Calculated properties

Calculations on the reaction C=C + HBr → C(Br)-CH of one molecule with one C=C bond in amorphous hydrogenated carbon (a-C:H) containing 36 at.% hydrogen (C₉₆H₅₄ model) (at one 1.35 Å bond picked for a low transition state, with the attacked C bonded to 1 H and 2 C, and the double bond's other C to 1 H and 2 C at angles of 118° and 125° to the bond) with rev-vdW-DF2 on r2SCAN+rVV10 geometries (remark: not checked against measurements; the glass is a bond-switching model; the molecule is no longer intact at the start) yield a reactant complex energy with respect to the isolated molecule and the empty glass of -0.75 eV.
Calculations on HF attack in aqueous solution that breaks the Si–Si bond of the silicon model compound SiH₃-SiH₃ (2 further explicit waters, etchant at 1 mol/L, associative path) with ωB97M-V/SMD//B3LYP-D4 (remark: this method missed its lab check) yield a maximum Gibbs energy rise from the reactants or any minimum to a later transition state at 25 °C of 114.6 kJ mol⁻¹, a lg(k/s⁻¹) per bond from Eyring theory at 25 °C and c(etchant) = 1 mol/L of -7.3 and a log10 k_Eyring (second order, per bond, k in L mol⁻¹ s⁻¹, dilute limit, 25 °C) of -7.3.
With RPBE on r2SCAN geometries, we obtain for Ni diffusion via vacancies in RhSi (Pnma) (on Si's site, paired with a vacancy of Si, axes b < a < c) (remark: the same calculation in r2SCAN missed its lab check) an extrinsic diffusion activation energy (fixed vacancy concentration) of 0.23 eV.
With r2SCAN on HSE06 geometries, we obtain for Zn on Si's site next to interstitial Ni in diamond cubic Si (Fd-3m) (charge 0, spin 1, about C3v symmetry, nucleus: Si with 4 Si at 2.36 to 2.37 Å, 2.97 Å from the atom with the most spin, mean of 3 alike) (remark: the ground state is unsure) a N↑ − N↓ in the atom's Voronoi cell of 0.013 electrons.
Calculations on Cd-alloyed rock-salt MgO containing 2 Cd in place of Mg per 16 formula units (one quasi-random cell, stress-free, space group Fmmm, pseudocubic axes a ≤ b ≤ c) with PBEsol on r2SCAN+rVV10 geometries (remark: not checked against measurements) yield an avg. Cd Born effective charge (BEC, aa component) of 2.15 e, an average Cd Born charge Z* parallel to b of 2.15 e, an average c-axis Born charge of cadmium of 2.12 e, an avg. Mg Born effective charge (BEC, aa component) of 2.02 e, an average Mg Born charge Z* parallel to b of 2.02 e and an average c-axis Born charge of magnesium of 2.02 e.
Calculations on the band of the bend of OH bonded to Hf and two Zr (the higher in wavenumber of 2 such; one mode per cell) at the reacting site after the step O-H* + O-HfCl3* → (O)2HfCl2* + HCl (earlier: HfCl4 binds at O-H and loses Cl as HCl) on hydroxylated m-ZrO₂(1̄11) surface at a bridging OH coverage of 4.5 nm⁻² (1.3 nm² cell) with r2SCAN+rVV10 (remark: such values missed their lab check in r2SCAN+rVV10; the product may have lower forms) yield a harmonic vibrational wavenumber ν̃ of 882 cm⁻¹ and a harmonic band position after H → D exchange of 650 cm⁻¹.
Calculations on Ta2Si (I4/mcm) with RPBE on rescaled r2SCAN geometries (remark: not checked against measurements) yield an area-normalised bulk conductance in the ballistic limit ([001] direction, 300 K) of 0.497 ×10¹⁵ S/m².
With ωB97M-V//ωB97X-D3(BJ), we obtain for the oxidative addition of H₂S to Rh(acac)(CO) to form RhH(acac)(SH)(CO) in the gas phase (acac: acetylacetonate) (remark: this method missed its lab check on transition metals' reaction enthalpies) a ΔH_rxn at 298 K of -108.8 kJ mol⁻¹, a reaction free energy ΔG at 100 °C and 1 bar of -51.1 kJ mol⁻¹, a reaction free energy ΔG at 200 °C and 1 bar of -35.6 kJ mol⁻¹, a reaction free energy ΔG at 300 °C and 1 bar of -20.3 kJ mol⁻¹ and a reaction free energy ΔG at 400 °C and 1 bar of -5.1 kJ mol⁻¹.
With r2SCAN+rVV10, we obtain for the reaction O-H* + BF3 → O-BF2* + HF (first ligand exchange) on α-cristobalite SiO2(101) with 4.9 single silanols per nm² (1.63 nm² cell) a highest occupied level of the slab relative to the vacuum level before the reaction of -8.31 eV, a lowest unoccupied orbital energy of the unreacted slab on the vacuum scale of -1.60 eV and a change in outward electric dipole moment per cell on forming the activated complex from the unreacted surface of -0.40 e Å.
With rev-vdW-DF2//r2SCAN+rVV10, we obtain for the reaction O-Ti(OMe)3* + H2O → O-Ti(OH)(OMe)2* + MeOH (co-reactant's ligand exchange; following O-H* + Ti(OMe)4 → O-Ti(OMe)3* + MeOH; the grafted Ti is bonded to one O and one OH of the surface) on hydroxylated (001) surface of anatase TiO₂, bearing 4.7 terminal OH groups per square nanometre (1.28 nm² cell) (remark: r2SCAN+rVV10 missed its lab check on barriers; a higher saddle may lie on the way; the barrier may be largely the molecule's release from another site; the saddle covers only a later part of the step) an Ea from the adsorbed state of 0.70 eV, a TS energy vs. separated reactants of 0.05 eV and an overall energy barrier including desorption (largest rise from any state to a later one) of 1.15 eV.
Calculations on an ordered monolayer of the amine C8H19N (R-NH2 → RNH2*, R = octyl) on unmodified titanium (0001) (4.49 molecules per nm², 1 per cell) with BEEF-vdW on rev-vdW-DF2 geometries (remark: not checked against measurements; r2SCAN+rVV10's magnetism here may be an artefact) yield a substrate work function before coating of 4.53 eV.
With r2SCAN, we obtain for the complex formed by a substitutional Ge impurity at the Y site and a substitutional N impurity at the O site in bixbyite Y₂O₃ (charge -2, on the Y site with 6 O at 2.28 Å) a Q_O (Bader, single atom at r = 2.4 Å from the defect centre) of -1.43 e, a Q_O (Bader, single atom at r = 2.5 Å from the defect centre) of -1.42 e, a Q_Y (Bader, single atom at r = 2.6 Å from the defect centre) of 2.16 e, a Q_Y (Bader, single atom at r = 2.7 Å from the defect centre) of 2.17 e, a Q_Y (Bader, single atom at r = 3.0 Å from the defect centre) of 2.17 e and a Q_O (Bader, single atom at r = 3.1 Å from the defect centre) of -1.43 e.
With PBE0-D3(BJ)/SMD//B3LYP-D4, we obtain for the aqueous reaction HF + Si(OH)3(OGeF3) → Si(OH)4 + GeF4 (undissociated molecules at 1 mol/L in pure water, no explicit solvent) (remark: checked against only a few measurements; the continuum hydrates HF too weakly) a reaction free energy at 25 °C of -4.8 kJ mol⁻¹.
With r2SCAN+rVV10, we obtain for the etch step *RuCl2 + *Cl → RuCl3(g) (the Ru is an adatom, and takes Cl from the terrace) on RuAl(110) with 1.0 Cl per nm² on the terrace (1.00 nm² cell) (remark: its electronic state is in doubt; r2SCAN+rVV10's magnetism here may be an artefact) a ZPE correction to Ea of -0.02 eV.
With r2SCAN, we obtain for a Ga atom (neighbours O at 1.93, 1.96, 2.04 and 2.08 Å; H at 1.57 Å; nearest metal Ga at 2.98 Å; 1.57 Å from the defect) at an O vacancy holding two H (charge +2; as one H on metal and a hydroxyl; the missing O was bonded to 3 Ga; nearest metals Ga at 1.8 Å, Ga at 2.3 Å, Ga at 2.7 Å, Ga at 3.0 Å and Ga at 3.0 Å) in amorphous indium gallium oxide with an atomic In:Ga ratio of 1:2 (remark: such values missed their lab check; a learned potential made the glass) a ⁷¹Ga quadrupole coupling constant (C_Q) of -28.0 MHz and a ηQ of 0.44.
Calculations on the reaction Rh(EtCp)(CO)2* → Rh(EtCp)(CO)* + CO* on Rh(111) precovered with 7.6 CO per nm² (1.57 nm² cell) with rev-vdW-DF2 (remark: this method missed its lab check on clean surfaces' barriers; any barrier to entering the layer is left out) yield an apparent activation energy relative to the gas-phase reactant of -2.91 eV.
Calculations on the aqueous oxidation of the Si-H bond of SiH(NH2)2-H (a cluster model of hydrogen-rich nitride or polysilazane) by H2O2 (3 further explicit waters, etchant at 1 mol/L, multistep oxidation) with r2SCAN-D4/SMD//B3LYP-D4 (remark: this method missed its lab check) yield a Gibbs free energy change at 25 °C from the separated reactants to transition state 4 (in which 3 H transfers occur) of 4.5 kJ mol⁻¹, a free energy ΔG of the fourth reaction intermediate referenced to infinitely separated reactants (adduct, 25 °C) of -50.1 kJ mol⁻¹, a Gibbs energy of the fifth transition state relative to the separated reactants (H-O forms, Si-H breaks and O-O breaks, 25 °C) of -35.1 kJ/mol and a G(product complex) − G(separated reactants) at 25 °C of -480.4 kJ mol⁻¹.
With RPBE//r2SCAN+rVV10, we obtain for the etch step (*Ge)GeF3 + HF(g) → *GeH + GeF4(g) (HF breaking the last Ge-Ge back bond; once the site has reacted with 2 F2) on Ge(110), with one F on each top Ge atom (1.36 nm² cell) (remark: r2SCAN+rVV10 missed its lab check on barriers) an Ea (from the adsorbed state) of 2.25 eV and an ETS (relative to separated reactants) of 2.28 eV.
With harmonic transition-state theory on RPBE//rev-vdW-DF2, we obtain for the reaction TiBr* → Ti* + Br* on Al-terminated Al3Ti(110) precovered with 5.7 Al(CH3) per nm² (1.4 nm² cell) (remark: the layer rearranges into a lower form than its reference; an adsorbed state may be short-lived; the layer has a lower arrangement that the search missed; the barrier may be too high, as the path starts above the reactants' lowest state; the saddle has no imaginary mode on a rigid slab; counts from the reactant's rearranged layer; the top may be too high, as its layer is in a higher form than the reactant's; the search may have missed a lower arrangement of the layer) a log10 of the reverse rate constant in s⁻¹ at 300 °C, per site at unit coverages of 1.9.
With rev-vdW-DF2, we obtain for an ordered monolayer of the phosphonic acid C10H6F17O3P (R-PO(OH)2 → RPO3H* + H*, R = 1H,1H,2H,2H-perfluorodecyl, H* on a surface anion) on bare GaN(10-10) (2.43 molecules per nm², 2 per cell) (remark: this kind of calculation missed its lab check; protons moved, so the layer isn't quite the equation's product) a height of the monolayer's topmost atom above that of the uncoated surface, excluding hydrogen atoms of 11.1 Å.
With LAK on r2SCAN geometries, we obtain for an O atom (bonded to 4 Zn; 3.28 Å from the defect) at an O vacancy holding one H (charge -1; as H on metal; the missing O was bonded to 5 Zn; nearest metals Zn at 1.8 Å, Zn at 1.9 Å, Zn at 2.1 Å, Zn at 2.2 Å and Zn at 2.3 Å) in amorphous indium zinc oxide with an atomic In:Zn ratio of 1:2 (remark: such values missed their lab check; a learned potential made the glass; it may ionize in a larger cell; metals trap two of the electrons, and in HSE06 such forms are almost never as stable as charge +1) a ¹⁷O quadrupole coupling C_Q (eQV_zz/h) of 2.65 MHz.
With r2SCAN, we obtain for a Ga atom (bonded to 4 O; 3.16 Å from the defect) at an O vacancy (charge 0; the missing O was bonded to 3 Ga; nearest metals Ga at 1.5 Å, Ga at 1.5 Å, Ga at 2.0 Å, Ga at 3.2 Å and Zn at 3.3 Å) in amorphous gallium zinc oxide with an atomic Ga:Zn ratio of 5:1 (remark: not checked against measurements; a learned potential made the glass; with the core hole its sign may differ) an initial-state Ga 1s core-level binding energy shift relative to the Ga average in the defect-free film of -0.04 eV and an initial-state Ga 1s core-level binding energy shift relative to the same atom in the defect-free structure of -0.27 eV.
Calculations on the product complex of the gas-phase protolysis Nb((CH3)3CN)(N(CH3)2)3 + (CH3)3CNH2 → Nb((CH3)3CNH)((CH3)3CN)(N(CH3)2)2 + HN(CH3)2 (singlet) with ωB97X-D3(BJ) yield a length of the Nb–N bond that is cleaved in the reaction of 2.52 Å, a Nb-N MBO (bond broken on reaction) of 0.25, a length of the H–N bond that is cleaved in the reaction of 2.81 Å, a H-N MBO (bond broken on reaction) of 0.00, a r(Nb–N) for the bond made in the reaction of 2.06 Å and a Mayer bond order (MBO) of the Nb–N bond created during the reaction of 0.88.
Calculations on the aqueous cleavage of the Sn-O bond of Sn(OH)3-OSn(OH)2CH3 (a cluster model of a tin-oxo resist) by F⁻ (3 further explicit waters, etchant at 1 mol/L, an alternative to the lowest path found, a path on which the metal first binds the new group) with ωB97M-V/C-PCM//B3LYP-D4 (remark: this method missed its lab check; the metal has fewer neighbors than in many solids, so may react far more easily than its film; the metal may hold too few waters; ωB97M-V's barriers on metals are below measured ones; forms with a further bridge, which can be much lower, were left out) yield a maximum Gibbs energy rise from the reactants or any minimum to a later transition state at 25 °C of 57.8 kJ mol⁻¹.